Simulation summary

We ran DFT-r2SCAN on an intermetallic Ti3W(111) slab (Fm-3m) (outermost layer a half-occupied layer of Ti, subsurface Ti and W) and found that its surface energy σ is 2.24 J/m2.
We ran DFT-r2SCAN on the (001) facet of Sc2CoAl4Ge2 (scandium cobalt aluminum germanide) (I4/mmm) (outermost layer Sc, subsurface Ge) and found that its surface energy σ is 1.02 J/m2.
Experiment gives SiO2 (quartz, P3121) a mean surface energy of 0.78 J/m² (powder). We ran DFT-r2SCAN on an α-quartz silica(0001) slab (P3221) (outermost layer O, subsurface Si) and found that its surface energy σ is 2.57 J/m2.
We ran r²SCAN+rVV10 on the (10-10) facet of K6CoS4 (potassium cobalt sulfide) (P63mc) (outermost layer K, subsurface 2 K) and found that its surface energy σ is 0.36 J/m2.
When the (110) surface of Sr2Ru3O8 (C2/m) (ending in O over O and Sr) is calculated with DFT-r2SCAN, the surface energy σ is 1.01 J/m2.
When a Sr8RhSi2O14(100) slab (C2) (outermost layer O, subsurface O and Sr) is calculated with DFT-r2SCAN, the surface energy σ is 1.03 J/m2.
We ran r²SCAN+rVV10 on the (100) facet of CsI4 (cesium iodide) (P21/c) (outermost layer a half-occupied layer of I, subsurface a half-occupied layer of I and I) and found that its surface energy σ is 0.18 J/m2.
We ran DFT-r2SCAN on a Sr2Sn(OH)8(001) slab (P21/c) (outermost layer a half-occupied layer of O4H2, subsurface 2 H) and found that its surface energy σ is 0.71 J/m2.
We ran DFT-r2SCAN on an intermetallic Ba2Rh2In3(001) slab (C2/m) (outermost layer a half-occupied layer of In, subsurface Rh) and found that its surface energy σ is 0.77 J/m2.
We ran DFT-r2SCAN on the (100) facet of YPt3P (yttrium platinum phosphide) (P4mm) (outermost layer a half-occupied layer of YPt, subsurface Pt2P) and found that its surface energy σ is 1.72 J/m2.
When an intermetallic YPdAl2(010) slab (Cmcm) (outermost layer Y, subsurface 2 Al) is calculated with DFT-r2SCAN, the surface energy σ is 1.34 J/m2.
When the (001) surface of Zr3Ge (P42/n) (ending in Zr over Zr and ZrGe) is calculated with DFT-r2SCAN, the surface energy σ is 1.91 J/m2.
We ran DFT-r2SCAN on the (103) surface of LaTi2Ir2 (I4/mmm) (ending in Ti over Ir) and found that its surface energy σ is 1.66 J/m2.
We ran DFT-r2SCAN on the (10-1) surface of Ba3BiO6 (P21/c) (ending in O over O and O) and found that its surface energy σ is 0.28 J/m2.
We ran DFT-r2SCAN on a rock-salt thorium monocarbide(110) slab (Fm-3m) (outermost layer a half-occupied layer of ThC, subsurface ThC) and found that its surface energy σ is 1.32 J/m2.
When a Heusler Ni2FeGa(100) slab (outermost layer a half-occupied layer of FeGa, subsurface 2 Ni) is calculated with DFT-r2SCAN, the surface energy σ is 2.28 J/m2.
We ran DFT-r2SCAN on the (11-22) facet of SrPdWO6 (strontium palladium tungsten oxide) (P312) (outermost layer a half-occupied layer of O, subsurface O, a half-occupied layer of O and SrPdW) and found that its surface energy σ is 0.96 J/m2.
We ran r²SCAN+rVV10 on a La3P2Te(10-12) slab (P-3m1) (outermost layer La, subsurface LaP2Te) and found that its surface energy σ is 0.77 J/m2.
We ran DFT-r2SCAN on an alpha-yttrium dicarbide(001) slab (outermost layer C, subsurface Y) and found that its surface energy σ is 1.16 J/m2.
When the (100) facet of BiAl2S4 (bismuth aluminum sulfide) (P4/nnc) (outermost layer 2 S, subsurface BiAl2) is calculated with DFT-r2SCAN, the surface energy σ is 0.29 J/m2.
We ran DFT-r2SCAN on the (001) surface of CuWO4 (P-1) (ending in half a plane of O over WO2) and found that its surface energy σ is 0.55 J/m2.
When the (111) surface of Li3Pd (Fm-3m) (ending in half a plane of Li over Li and Pd) is calculated with DFT-r2SCAN, the surface energy σ is 0.70 J/m2.
When a CuWO3F2(10-1) slab (P21/m) (outermost layer 2 F, subsurface W) is calculated with DFT-r2SCAN, the surface energy σ is 0.62 J/m2.
When the (331) surface of ThO2 (Fm-3m) (ending in O over Th) is calculated with DFT-r2SCAN, the surface energy σ is 1.23 J/m2.
When the (001) surface of SrTm2S4 (Pnma) (ending in S over S and Sr) is calculated with DFT-r2SCAN, the surface energy σ is 0.75 J/m2.
We ran DFT-r2SCAN on an intermetallic SmPtSn(100) slab (Pnma) (outermost layer Sm, subsurface Sn) and found that its surface energy σ is 1.24 J/m2.
We ran DFT-r2SCAN on a full-Heusler Pd2HfSn(100) slab (outermost layer a half-occupied layer of Pd, subsurface HfSn) and found that its surface energy σ is 1.66 J/m2.
When the (11-20) surface of Chevrel-phase YMo6S8 (R-3) (ending in half a plane of S over half a plane of S and Mo) is calculated with DFT-r2SCAN, the surface energy σ is 0.57 J/m2.
When the (001) facet of CuMnTe4 (copper manganese telluride) (P2/m) (outermost layer a half-occupied layer of Cu, subsurface Te) is calculated with r²SCAN+rVV10, the surface energy σ is 0.48 J/m2.
When a rhombohedral lanthanum aluminate(11-20) slab (R-3c) (outermost layer 2 O, subsurface O) is calculated with DFT-r2SCAN, the surface energy σ is 1.59 J/m2.
When the (110) facet of iron mononitride (FeN) (F-43m) (outermost layer FeN, subsurface FeN) is calculated with DFT-r2SCAN, the surface energy σ is 1.72 J/m2.
When the (10-11) facet of ScRh3Si7 (scandium rhodium silicide) (R-3c) (outermost layer a half-occupied layer of RhSi, subsurface Si, Si, RhSi and Sc) is calculated with DFT-r2SCAN, the surface energy σ is 1.69 J/m2.